Computed values

Al3Zr (I4/mmm), randomly placed interstitial O atoms, D023 structure, 5.8 per 100 lattice sites | PBEsol | smallest nearest-neighbour separation between oxygen atoms 2.57 Å | closest O···Zr contact 2.14 Å | closest O···Al contact 1.79 Å | smallest nearest-neighbour separation between zirconium atoms 3.77 Å | closest Zr···Al contact 2.73 Å | smallest nearest-neighbour separation between aluminum atoms 2.62 Å